Relaxed structures from a DFT study of a Si dangling bond (backed by two Si and one Ge, a centre of the Pb family) near the interface of SiO2 on Si0.5Ge0.5(001) strained to Si

They can include metastable forms and reference structures, such as a clean host or a free molecule. Learned potentials proposed many of the starting structures, and made any amorphous part.

A reaction's end (ClGe44H6O69Si89, net moment 1 μB), relaxed in r2SCAN:
209
Lattice="10.8886 0 0 0 10.8886 0 0.5626 0.159 30.5215" pbc="T T T"
O 2.87 8.154 0.137
O 8.382 2.664 0.251
Si 4.408 4.136 0.628
Si 1.7 7.077 0.589
Si 3.941 9.315 0.628
Si 1.323 1.233 0.708
Si 9.145 9.096 0.744
Si 7.288 1.536 0.761
Si 9.453 3.775 0.842
Si 7.506 7.342 0.755
Si 2.808 5.386 1.865
Ge 5.626 8.222 1.94
Ge 5.727 2.792 2.05
Si 8.317 5.49 1.994
Ge 0.145 8.225 1.962
Si 2.816 10.873 2.004
Si 8.284 10.814 2.114
Ge 0.108 2.622 2.178
Ge 4.209 6.759 3.303
Ge 4.221 1.385 3.36
Si 1.536 4.078 3.391
Ge 9.716 6.788 3.426
Si 1.492 9.55 3.429
Si 7.024 4.157 3.471
Si 6.882 9.549 3.481
Ge 9.619 1.259 3.56
Si 2.879 8.172 4.739
Si 2.891 2.764 4.787
Ge 0.175 5.393 4.847
Ge 5.559 5.432 4.83
Si 8.31 8.19 4.792
Si 8.323 2.762 4.854
Ge 0.147 10.806 4.929
Ge 5.535 10.894 4.868
Ge 1.548 1.385 6.222
Ge 6.964 1.393 6.246
Si 4.196 4.084 6.236
Ge 1.571 6.815 6.211
Ge 6.976 6.824 6.22
Si 4.157 9.508 6.215
Si 9.666 4.067 6.254
Si 9.613 9.483 6.272
Si 2.871 5.424 7.641
Si 8.302 5.408 7.616
Ge 0.151 8.168 7.639
Ge 5.58 8.214 7.631
Si 2.839 10.854 7.619
Si 8.291 10.867 7.642
Ge 0.16 2.747 7.664
Ge 5.585 2.772 7.655
Ge 4.176 1.358 9.009
Ge 9.65 6.766 9.028
Si 1.512 9.532 9.041
Ge 9.633 1.354 9.063
Si 1.546 4.088 9.054
Si 6.984 4.097 9.055
Ge 4.206 6.811 9.057
Si 6.95 9.551 9.051
Si 2.884 2.747 10.44
Si 2.858 8.217 10.446
Si 8.304 8.173 10.39
Ge 5.547 10.894 10.441
Si 8.302 2.759 10.47
Ge 5.604 5.419 10.47
Ge 11.034 5.392 10.457
Ge 11.028 10.851 10.469
Ge 1.542 6.799 11.844
Si 9.6 9.492 11.806
Ge 1.56 1.364 11.854
Ge 6.897 1.411 11.868
Si 4.215 4.074 11.861
Si 9.662 4.071 11.88
Ge 7.008 6.819 11.862
Si 4.171 9.577 11.858
Si 2.909 5.422 13.244
Ge 10.972 8.15 13.21
Ge 5.588 8.246 13.197
Si 8.206 10.806 13.15
Ge 11.063 2.73 13.264
Si 8.343 5.423 13.282
Si 2.87 10.9 13.324
Ge 5.542 2.796 13.376
Ge 9.581 1.245 14.48
Si 1.591 4.089 14.64
Ge 4.278 6.845 14.622
Si 1.467 9.474 14.575
Si 7.009 4.151 14.727
Ge 9.653 6.801 14.736
Si 6.923 9.538 14.663
Ge 4.154 1.402 14.849
Si 8.357 2.662 15.944
Si 10.924 10.757 15.86
Si 2.807 8.164 15.963
Ge 11.135 5.416 16.069
Ge 5.826 5.704 16.127
Si 8.291 8.245 16.071
Si 2.996 3.018 16.232
Ge 5.632 10.889 16.172
O 0.99 1.03 16.508
Si 10.02 3.683 17.212
Si 7.322 1.169 17.423
Si 4.24 4.601 17.371
Si 1.84 6.585 17.398
Si 4.091 9.498 17.353
Si 9.454 9.761 17.375
Si 0.725 2.091 17.705
O 2.215 2.754 17.706
Ge 7.023 7.139 17.771
O 3.085 5.649 17.913
O 8.415 10.928 17.916
H 9.561 4.099 18.543
Cl 2.9 10.702 18.56
O 6.816 2.007 18.727
O 5.024 3.976 18.654
O 1.124 7.207 18.719
O 9.997 8.948 18.696
Si 5.436 8.489 18.916
O 11.119 1.27 19.012
Si 6.323 3.39 19.411
O 7.549 4.458 19.483
O 9.633 6.399 19.507
Si 10.656 7.668 19.456
Si 8.052 6.003 19.681
O 5.964 9.816 19.751
O 4.852 7.461 20.061
Si 10.89 1.27 20.609
H 2.759 9.309 20.594
O 5.842 3.066 20.901
O 11.065 8.151 20.943
O 9.31 1.208 21.005
O 0.664 2.628 21.149
Si 5.657 10.378 21.25
O 0.684 10.811 21.215
O 4.651 0.748 21.341
O 7.772 6.333 21.26
O 3.257 2.937 21.539
Si 4.611 7.628 21.663
Si 4.715 2.309 21.769
O 1.603 4.964 21.895
Si 10.951 9.466 21.878
O 7.047 10.894 21.864
O 3.08 7.237 21.997
Si 8.6 0.264 22.128
Si 1.778 3.344 22.064
O 5.005 9.146 22.087
O 9.369 9.728 22.137
O 5.543 6.618 22.508
Si 7.051 6.085 22.698
Si 2.341 6.063 22.823
O 7.039 4.52 23.145
O 5.219 2.52 23.297
O 0.81 9.196 23.277
O 8.754 0.971 23.565
O 1.487 2.83 23.566
O 3.465 5.224 23.629
O 1.344 6.708 23.912
O 7.738 6.946 23.886
Si 6.229 3.491 24.115
H 1.963 3.215 24.309
Si 0.686 8.085 24.442
O 10.038 7.78 24.76
Si 8.108 1.202 25.019
O 7.217 2.552 24.981
O 5.372 4.383 25.162
Si 3.936 5.111 25.159
Si 8.617 7.217 25.216
O 7.211 10.788 25.43
O 2.782 4.181 25.826
O 4.041 6.569 25.832
O 1.397 8.624 25.771
O 9.338 1.428 26.043
O 8.783 5.812 26.022
O 7.97 8.348 26.191
O 5.452 8.822 26.206
Si 6.898 9.541 26.426
H 2.844 10.612 26.373
O 0.787 2.668 26.667
Si 4.555 7.66 26.915
Si 2.163 9.441 26.935
Si 2.062 3.548 27.125
Si 10.182 2.229 27.157
O 9.394 3.611 27.502
Si 9.004 5.189 27.501
O 3.268 8.407 27.561
O 3.146 2.605 27.861
O 5.309 4.157 27.919
O 6.932 10.161 27.93
O 5.425 6.838 28.019
O 1.099 9.947 28.05
O 1.648 4.769 28.09
O 5.418 1.454 28.246
O 10.21 6.035 28.211
O 7.625 5.36 28.322
O 10.375 1.189 28.392
Si 4.602 2.821 28.524
Si 6.041 5.452 28.592
Si 6.181 0.23 28.997
Si 0.61 5.529 29.062
Si 11.039 10.759 29.078
O 9.925 9.745 29.689
O 1.431 6.723 29.781
H 7.766 7.272 29.847
O 5.11 10.221 29.821
O 7.267 0.912 29.973
O 4.461 3.119 30.112
O 10.94 4.464 30.131
H 2.451 2.3 30.234
O 5.774 5.383 30.198
O 0.982 0.314 30.387

A reaction's end (ClGe44H6O69Si89, net moment 1 μB), relaxed in r2SCAN:
209
Lattice="10.8886 0 0 0 10.8886 0 0.5626 0.159 30.5215" pbc="T T T"
O 2.865 8.156 0.13
O 8.382 2.666 0.247
Si 4.382 4.145 0.63
Si 1.69 7.084 0.582
Si 3.936 9.318 0.62
Si 1.314 1.236 0.701
Si 9.136 9.1 0.741
Si 7.282 1.543 0.754
Si 9.45 3.782 0.834
Si 7.5 7.347 0.756
Si 2.793 5.395 1.869
Ge 5.621 8.229 1.937
Ge 5.719 2.801 2.038
Si 8.314 5.494 1.989
Ge 0.139 8.232 1.958
Si 2.812 10.876 1.995
Si 8.28 10.821 2.108
Ge 0.112 2.637 2.17
Ge 4.208 6.763 3.3
Ge 4.221 1.388 3.35
Si 1.535 4.084 3.396
Ge 9.716 6.79 3.421
Si 1.493 9.552 3.424
Ge 9.626 1.264 3.549
Si 7.023 4.158 3.464
Si 6.883 9.553 3.477
Si 2.883 8.176 4.736
Si 2.896 2.766 4.783
Si 8.328 2.765 4.845
Ge 0.176 5.399 4.848
Ge 5.562 5.435 4.825
Si 8.312 8.194 4.787
Ge 0.152 10.811 4.923
Ge 5.539 10.901 4.862
Ge 1.559 1.383 6.218
Ge 6.972 1.396 6.24
Si 4.203 4.085 6.231
Si 9.671 4.067 6.25
Ge 1.577 6.819 6.209
Ge 6.983 6.825 6.215
Si 4.167 9.51 6.208
Si 9.619 9.486 6.265
Si 2.88 5.426 7.636
Si 8.312 5.41 7.612
Ge 0.159 8.174 7.636
Ge 5.59 8.218 7.625
Si 2.856 10.854 7.616
Si 8.301 10.87 7.637
Ge 0.172 2.747 7.658
Ge 5.597 2.777 7.65
Ge 4.197 1.356 9.007
Si 1.559 4.085 9.049
Ge 9.662 6.767 9.024
Si 1.53 9.532 9.035
Si 6.963 9.552 9.047
Ge 9.649 1.353 9.057
Si 6.998 4.099 9.052
Ge 4.219 6.813 9.05
Si 2.904 2.745 10.434
Si 2.87 8.213 10.443
Si 8.318 8.175 10.388
Ge 5.571 10.897 10.445
Si 8.322 2.76 10.465
Ge 5.62 5.426 10.462
Ge 11.047 5.388 10.45
Ge 11.053 10.854 10.462
Si 4.241 4.07 11.849
Ge 1.562 6.781 11.839
Si 9.635 9.485 11.795
Si 4.182 9.579 11.848
Ge 1.578 1.37 11.854
Ge 6.939 1.407 11.872
Si 9.676 4.072 11.881
Ge 7.02 6.823 11.862
Si 8.273 10.812 13.149
Si 2.93 5.403 13.24
Ge 10.99 8.128 13.203
Ge 5.596 8.253 13.192
Ge 11.089 2.744 13.268
Si 8.354 5.423 13.282
Si 2.883 10.899 13.32
Ge 5.58 2.805 13.363
Ge 9.638 1.254 14.508
Ge 4.283 6.841 14.608
Si 1.484 9.453 14.559
Si 6.959 9.548 14.624
Si 1.612 4.09 14.666
Si 7.031 4.159 14.742
Ge 9.664 6.79 14.745
Ge 4.185 1.416 14.816
Si 10.961 10.72 15.875
Si 8.395 2.671 15.958
Si 2.837 8.171 15.964
Ge 11.142 5.407 16.103
Ge 5.827 5.721 16.125
Si 8.274 8.234 16.055
Ge 5.68 10.915 16.114
Si 3.03 2.998 16.24
O 1.102 0.839 16.655
Si 10.101 3.61 17.238
Si 4.126 9.565 17.25
Si 9.434 9.75 17.341
Si 7.337 1.179 17.41
Si 4.239 4.617 17.365
Si 1.844 6.602 17.409
O 2.306 2.652 17.731
Si 0.812 1.994 17.754
Ge 7 7.171 17.777
O 3.072 5.646 17.93
O 8.426 10.935 17.904
O 5.032 3.994 18.641
H 9.661 4 18.59
O 6.804 2.006 18.714
O 9.983 8.938 18.661
O 1.15 7.254 18.762
Si 5.416 8.583 18.877
O 11.189 1.252 19.101
Si 6.327 3.397 19.393
O 7.567 4.453 19.449
O 9.641 6.393 19.494
Si 10.626 7.685 19.461
H 2.212 8.652 19.459
Si 8.049 6.003 19.663
O 5.979 9.884 19.737
Cl 2.62 9.826 19.838
O 4.842 7.54 20.023
Si 10.829 1.347 20.673
O 5.823 3.095 20.883
O 11.006 8.228 20.938
O 9.227 1.288 20.98
O 0.586 2.727 21.178
O 7.781 6.319 21.248
Si 5.616 10.449 21.221
O 4.577 0.8 21.274
O 0.544 10.928 21.417
O 3.21 2.992 21.498
Si 4.617 7.689 21.629
Si 4.668 2.356 21.731
O 6.96 0.146 21.876
O 1.597 5.041 21.884
Si 10.821 9.513 21.917
O 3.084 7.296 21.963
Si 8.528 0.329 22.102
Si 1.746 3.418 22.057
O 4.992 9.209 22.064
O 9.222 9.749 22.072
O 5.551 6.679 22.468
Si 7.041 6.101 22.68
Si 2.358 6.126 22.809
O 6.989 4.539 23.129
O 5.161 2.548 23.266
O 0.644 9.207 23.321
O 8.756 0.984 23.555
O 1.48 2.906 23.563
O 3.479 5.274 23.608
O 1.381 6.766 23.915
O 7.74 6.945 23.875
Si 6.187 3.499 24.092
H 1.966 3.286 24.303
Si 0.651 8.088 24.478
O 10.044 7.679 24.848
O 7.179 2.549 24.941
Si 8.091 1.213 25.002
Si 3.92 5.131 25.146
O 5.341 4.376 25.16
Si 8.579 7.19 25.236
O 7.202 10.795 25.412
O 2.746 4.21 25.798
O 4.037 6.58 25.835
O 1.38 8.668 25.779
O 9.312 1.453 26.033
O 8.679 5.785 26.05
O 7.946 8.353 26.18
O 5.433 8.84 26.2
Si 6.882 9.554 26.414
H 2.852 10.629 26.399
O 0.766 2.686 26.664
Si 4.549 7.672 26.916
Si 2.162 9.458 26.95
Si 2.044 3.569 27.106
Si 10.163 2.235 27.154
O 9.37 3.607 27.521
Si 8.971 5.182 27.524
O 3.259 8.409 27.564
O 3.14 2.63 27.831
O 5.302 4.174 27.921
O 6.92 10.181 27.915
O 5.434 6.854 28.011
O 1.64 4.787 28.077
O 1.108 9.958 28.075
O 5.401 1.469 28.249
O 10.195 6.038 28.191
O 10.36 1.183 28.377
O 7.618 5.351 28.386
Si 4.587 2.838 28.517
Si 6.028 5.466 28.607
Si 6.171 0.242 28.99
Si 0.596 5.541 29.05
Si 11.023 10.763 29.083
O 9.909 9.74 29.682
O 1.415 6.733 29.774
H 7.758 7.283 29.847
O 5.106 10.224 29.812
O 7.261 0.92 29.965
O 4.432 3.137 30.105
O 10.927 4.473 30.116
H 2.441 2.275 30.202
O 5.731 5.409 30.206
O 0.936 0.327 30.408

A reaction's end (ClGe44H6O69Si89, net moment 1 μB), relaxed in r2SCAN:
209
Lattice="10.8886 0 0 0 10.8886 0 0.5626 0.159 30.5215" pbc="T T T"
O 2.866 8.168 0.132
O 8.377 2.678 0.244
Si 4.401 4.151 0.621
Si 1.695 7.092 0.582
Si 3.938 9.329 0.621
Si 1.321 1.244 0.699
Si 7.5 7.356 0.75
Si 9.139 9.11 0.737
Si 7.284 1.55 0.752
Si 9.448 3.79 0.833
Si 2.801 5.401 1.859
Ge 5.621 8.236 1.935
Ge 5.722 2.806 2.04
Si 8.312 5.504 1.986
Ge 0.139 8.239 1.955
Si 2.815 10.888 1.997
Si 8.279 10.829 2.107
Ge 0.104 2.637 2.167
Ge 4.202 6.774 3.298
Ge 4.219 1.399 3.352
Si 1.531 4.091 3.384
Ge 9.712 6.801 3.419
Si 1.489 9.563 3.419
Si 7.019 4.17 3.463
Si 6.878 9.562 3.474
Ge 9.616 1.274 3.551
Si 2.873 8.187 4.734
Si 2.886 2.776 4.779
Si 8.318 2.776 4.847
Ge 0.17 5.406 4.841
Ge 5.554 5.444 4.821
Si 8.305 8.202 4.785
Ge 0.144 10.819 4.918
Ge 5.531 10.908 4.862
Ge 1.545 1.394 6.212
Ge 6.96 1.407 6.239
Si 4.191 4.097 6.226
Si 9.661 4.08 6.248
Ge 1.564 6.829 6.205
Ge 6.971 6.835 6.211
Si 4.152 9.523 6.209
Si 9.611 9.497 6.261
Ge 5.579 2.787 7.648
Si 2.868 5.436 7.631
Si 8.296 5.422 7.611
Ge 0.143 8.183 7.634
Ge 5.575 8.225 7.622
Si 2.836 10.869 7.616
Si 8.29 10.88 7.632
Ge 0.155 2.754 7.653
Ge 4.172 1.377 9.007
Si 1.54 4.098 9.037
Ge 4.204 6.821 9.049
Ge 9.637 6.784 9.026
Si 1.509 9.543 9.033
Si 6.947 9.564 9.036
Ge 9.63 1.364 9.056
Si 6.981 4.107 9.051
Si 2.878 2.772 10.437
Ge 11.025 5.397 10.436
Si 2.855 8.224 10.437
Si 8.285 8.189 10.393
Ge 5.555 10.911 10.426
Si 8.298 2.767 10.466
Ge 5.601 5.431 10.469
Ge 11.024 10.859 10.465
Ge 1.554 1.381 11.84
Ge 1.539 6.789 11.82
Si 9.591 9.502 11.803
Si 4.185 9.585 11.83
Ge 6.902 1.414 11.869
Si 4.215 4.094 11.865
Si 9.658 4.083 11.868
Ge 6.995 6.826 11.876
Ge 10.961 8.126 13.18
Ge 5.554 8.256 13.222
Si 8.215 10.82 13.168
Ge 11.057 2.748 13.254
Si 8.343 5.429 13.286
Si 2.908 5.453 13.255
Si 2.89 10.914 13.283
Ge 5.54 2.803 13.372
Ge 9.576 1.289 14.494
Si 1.451 9.501 14.472
Si 1.596 4.093 14.627
Si 6.987 4.174 14.724
Ge 9.664 6.791 14.746
Ge 4.198 6.916 14.672
Si 6.926 9.535 14.669
Ge 4.167 1.39 14.838
Si 10.923 10.746 15.811
Si 8.334 2.684 15.963
Ge 11.147 5.395 16.079
Ge 5.784 5.743 16.117
Si 8.283 8.221 16.074
Si 2.996 2.999 16.203
Ge 5.645 10.891 16.18
Si 2.498 8.405 16.284
O 1.043 0.926 16.537
Si 10.041 3.644 17.211
H 1.415 9.08 17.159
Si 9.487 9.716 17.348
Si 7.355 1.142 17.438
Si 4.261 4.552 17.352
Si 1.848 6.501 17.481
Si 4.094 9.605 17.456
Si 0.744 2.03 17.688
O 2.212 2.738 17.673
Ge 7.007 7.127 17.775
O 3.105 5.568 17.943
O 8.458 10.897 17.895
O 5.071 3.89 18.598
H 9.635 4.055 18.564
O 10.059 8.888 18.652
O 6.872 1.949 18.773
O 1.132 7.029 18.842
Cl 3.136 10.882 18.791
Si 5.458 8.505 18.935
O 11.129 1.248 19.013
Si 6.355 3.347 19.407
O 7.569 4.429 19.466
O 9.603 6.381 19.525
Si 10.663 7.617 19.478
Si 8.029 5.982 19.677
O 6.045 9.792 19.796
O 4.828 7.483 20.063
Si 10.904 1.247 20.61
O 5.851 3.083 20.901
O 9.322 1.184 21.01
O 11.047 8.141 20.957
O 0.675 2.606 21.15
O 7.725 6.324 21.248
O 0.7 10.789 21.215
Si 5.68 10.376 21.275
O 4.694 0.76 21.361
O 3.265 2.933 21.529
Si 4.588 7.64 21.664
Si 4.729 2.321 21.773
O 1.604 4.954 21.889
Si 10.959 9.455 21.892
O 7.061 10.871 21.927
O 3.054 7.25 21.982
Si 1.786 3.335 22.059
O 4.953 9.166 22.081
Si 8.616 0.262 22.154
O 9.386 9.728 22.183
O 5.523 6.644 22.52
Si 7.03 6.099 22.698
Si 2.333 6.064 22.812
O 7.028 4.538 23.154
O 5.215 2.542 23.304
O 0.834 9.185 23.283
O 8.773 1.002 23.576
O 1.502 2.823 23.564
O 3.469 5.237 23.618
O 1.337 6.693 23.912
O 7.732 6.963 23.875
Si 6.224 3.509 24.125
H 1.972 3.221 24.304
Si 0.688 8.073 24.445
O 10.036 7.779 24.751
Si 8.11 1.221 25.023
O 7.215 2.57 24.988
O 5.366 4.401 25.171
Si 3.93 5.13 25.151
Si 8.61 7.229 25.207
O 7.211 10.805 25.423
O 2.773 4.202 25.818
O 4.033 6.59 25.824
O 1.39 8.601 25.784
O 8.767 5.824 26.017
O 9.332 1.441 26.058
O 7.971 8.364 26.18
O 5.451 8.837 26.196
H 2.824 10.613 26.347
Si 6.897 9.556 26.416
O 0.784 2.686 26.664
Si 4.554 7.676 26.908
Si 2.156 9.444 26.93
Si 2.059 3.567 27.118
Si 10.181 2.246 27.162
O 9.393 3.628 27.504
Si 9 5.206 27.496
O 3.273 8.426 27.561
O 3.145 2.623 27.849
O 5.312 4.169 27.916
O 6.929 10.174 27.922
O 5.425 6.851 28.008
O 1.097 9.959 28.046
O 1.648 4.784 28.087
O 5.413 1.467 28.241
O 10.21 6.054 28.198
O 7.625 5.376 28.325
O 10.382 1.208 28.398
Si 4.599 2.835 28.518
Si 6.04 5.467 28.587
Si 6.179 0.242 28.989
Si 0.606 5.547 29.053
Si 11.039 10.77 29.075
O 9.92 9.758 29.683
O 1.426 6.741 29.773
H 7.759 7.288 29.841
O 5.109 10.233 29.815
O 7.266 0.925 29.965
O 4.452 3.135 30.105
O 10.932 4.484 30.123
H 2.444 2.306 30.218
O 5.766 5.4 30.193
O 0.981 0.316 30.389

A reaction's end (ClGe44H6O69Si89, net moment 1 μB), relaxed in HSE06:
209
Lattice="10.8886 0 0 0 10.8886 0 0.5626 0.159 30.5215" pbc="T T T"
O 2.876 8.141 0.154
O 8.382 2.66 0.275
Si 4.397 4.148 0.641
Si 1.702 7.071 0.601
Si 3.942 9.303 0.645
Si 1.326 1.211 0.714
Si 7.286 1.535 0.774
Si 7.517 7.336 0.781
Si 9.149 9.095 0.756
Si 9.452 3.772 0.856
Si 2.811 5.391 1.885
Si 8.321 5.483 2.015
Ge 0.147 8.22 1.972
Ge 5.634 8.215 1.954
Si 2.81 10.851 2.018
Ge 5.72 2.79 2.053
Si 8.287 10.811 2.12
Ge 0.127 2.623 2.176
Ge 4.22 6.753 3.317
Ge 4.222 1.372 3.361
Si 1.551 4.071 3.402
Ge 9.726 6.779 3.437
Si 1.499 9.531 3.445
Si 7.028 4.145 3.479
Si 6.895 9.541 3.488
Ge 9.636 1.252 3.557
Si 2.892 8.16 4.749
Si 2.903 2.753 4.793
Ge 5.569 5.422 4.838
Si 8.321 8.182 4.796
Si 8.336 2.751 4.851
Ge 0.189 5.383 4.854
Ge 0.157 10.796 4.934
Ge 5.546 10.887 4.868
Ge 1.567 1.369 6.226
Ge 6.982 1.38 6.245
Si 4.209 4.07 6.24
Ge 1.588 6.8 6.218
Ge 6.993 6.811 6.223
Si 4.175 9.495 6.214
Si 9.68 4.052 6.252
Si 9.624 9.471 6.275
Si 2.889 5.407 7.644
Si 8.322 5.393 7.612
Ge 0.167 8.156 7.637
Ge 5.597 8.203 7.63
Si 2.865 10.835 7.617
Si 8.307 10.853 7.643
Ge 0.177 2.732 7.661
Ge 5.606 2.761 7.653
Ge 4.206 1.337 9.005
Ge 9.67 6.749 9.025
Si 1.54 9.513 9.033
Ge 9.655 1.337 9.06
Si 1.567 4.067 9.051
Si 7.011 4.082 9.051
Ge 4.227 6.797 9.055
Si 6.972 9.535 9.05
Si 2.911 2.723 10.428
Ge 11.056 5.372 10.45
Si 2.876 8.197 10.444
Si 8.325 8.157 10.384
Ge 5.58 10.88 10.446
Si 8.327 2.744 10.465
Ge 5.632 5.408 10.458
Ge 11.062 10.834 10.456
Ge 1.589 1.345 11.848
Si 4.25 4.046 11.833
Ge 1.568 6.766 11.841
Si 9.642 9.467 11.785
Si 4.189 9.561 11.845
Ge 6.946 1.39 11.875
Si 9.683 4.055 11.875
Ge 7.03 6.806 11.86
Si 8.284 10.789 13.14
Si 2.942 5.375 13.218
Ge 10.992 8.117 13.201
Ge 5.602 8.234 13.186
Ge 11.095 2.719 13.253
Si 8.364 5.405 13.275
Si 2.893 10.876 13.316
Ge 5.58 2.787 13.359
Ge 9.649 1.231 14.499
Si 1.624 4.062 14.636
Ge 4.287 6.809 14.588
Si 1.493 9.439 14.558
Si 6.973 9.528 14.615
Si 7.036 4.142 14.729
Ge 9.668 6.773 14.739
Ge 4.189 1.392 14.815
Si 8.399 2.652 15.936
Si 2.835 8.126 15.94
Si 10.965 10.7 15.876
Ge 11.169 5.39 16.059
Ge 5.836 5.706 16.112
Si 8.27 8.21 16.056
Ge 5.704 10.901 16.103
Si 3.026 2.978 16.224
O 1.079 0.817 16.684
Si 10.1 3.616 17.196
Si 4.167 9.497 17.186
Si 4.248 4.59 17.344
Si 9.439 9.723 17.332
Si 7.356 1.166 17.406
Si 1.855 6.569 17.403
Si 0.797 2.005 17.742
O 2.29 2.652 17.707
Ge 6.988 7.155 17.782
O 3.088 5.617 17.908
O 8.444 10.919 17.89
H 9.648 4.033 18.535
O 5.053 3.963 18.61
O 9.998 8.917 18.646
O 6.835 1.999 18.709
O 1.112 7.162 18.723
Si 5.394 8.564 18.884
O 11.159 1.321 19.117
Si 6.339 3.385 19.382
Si 10.649 7.661 19.436
O 7.572 4.445 19.457
O 9.625 6.397 19.514
Cl 2.668 10.047 19.544
Si 8.045 5.997 19.671
O 5.949 9.869 19.736
O 4.815 7.532 20.029
H 1.903 10.485 20.518
Si 10.814 1.354 20.683
O 5.82 3.093 20.869
O 11.023 8.212 20.916
O 9.233 1.26 21.027
Si 5.591 10.434 21.218
O 4.595 0.809 21.312
O 0.59 2.685 21.26
O 7.761 6.314 21.252
O 0.57 10.876 21.339
O 3.214 2.99 21.515
Si 4.588 7.684 21.628
Si 4.677 2.365 21.737
O 1.579 5.011 21.942
Si 10.819 9.469 21.899
O 6.961 10.964 21.872
O 3.065 7.274 21.974
Si 8.513 0.293 22.127
Si 1.76 3.396 22.108
O 4.926 9.212 22.051
O 9.24 9.734 22.083
O 5.548 6.708 22.479
Si 7.032 6.119 22.688
Si 2.344 6.119 22.835
O 6.976 4.563 23.151
O 5.172 2.567 23.266
O 0.669 9.209 23.294
O 8.724 0.944 23.578
O 1.533 2.865 23.61
O 3.472 5.285 23.638
O 1.366 6.772 23.93
O 7.749 6.956 23.877
Si 6.185 3.512 24.104
H 1.991 3.271 24.35
Si 0.655 8.109 24.474
O 10.039 7.737 24.838
O 7.182 2.559 24.939
Si 8.075 1.216 25.023
O 5.329 4.368 25.178
Si 3.915 5.13 25.171
Si 8.587 7.216 25.235
O 7.179 10.814 25.456
O 2.74 4.213 25.821
O 1.39 8.706 25.759
O 4.041 6.574 25.859
O 9.308 1.467 26.034
O 8.719 5.818 26.051
O 7.94 8.37 26.177
O 5.429 8.835 26.233
Si 6.872 9.559 26.441
H 2.865 10.643 26.425
O 0.77 2.678 26.684
Si 4.541 7.668 26.94
Si 2.161 9.47 26.953
Si 2.044 3.564 27.127
Si 10.161 2.239 27.16
O 9.377 3.619 27.511
Si 8.985 5.196 27.521
O 3.243 8.407 27.564
O 3.148 2.634 27.844
O 5.321 4.164 27.938
O 6.91 10.174 27.944
O 5.415 6.845 28.038
O 1.633 4.771 28.102
O 1.093 9.961 28.066
O 10.205 6.037 28.209
O 5.396 1.465 28.283
O 10.347 1.177 28.375
O 7.62 5.371 28.361
Si 4.591 2.84 28.537
Si 6.036 5.463 28.616
Si 6.168 0.239 29.02
Si 0.597 5.532 29.073
Si 11.017 10.763 29.084
O 9.917 9.738 29.698
O 1.428 6.711 29.799
O 5.109 10.223 29.847
H 7.785 7.257 29.874
O 7.26 0.917 29.988
O 4.424 3.156 30.116
O 10.916 4.475 30.138
H 2.496 2.238 30.233
O 5.762 5.395 30.217
O 0.942 0.332 30.395
